First-principles data

Crystal  System  Functional  Remark  Thermochemical threshold energy at 0 K [eV]
Br⁻ production by DEA to gas-phase GeH<sub>2</sub>Br<sub>2</sub> with GeH<sub>2</sub>Br as the neutral fragment  -  r2SCAN-D4//ωB97X-D3(BJ)  not checked against measurements  0.08
dipolar dissociation (DD) channel e⁻ + C<sub>2</sub>H<sub>5</sub>Br → [CH<sub>3</sub>]⁻ + [CH<sub>2</sub>Br]⁺ + e⁻ (gas phase)  parent molecule: bromoethane  PBE0-D3(BJ)//ωB97X-D3(BJ)  not checked against measurements  12.52
the gas-phase dissociative electron attachment e⁻ + W(tBu)Cl5 → W(tBu)Cl4⁻ + Cl  -  r2SCAN-D4//ωB97X-D3(BJ)  not checked against measurements  -0.57
ZrCl<sub>2</sub>⁺ + H + 2e⁻ channel in electron ionization of gaseous ZrHCl<sub>2</sub>  -  r2SCAN-D4//ωB97X-D3(BJ)  not checked against measurements  10.20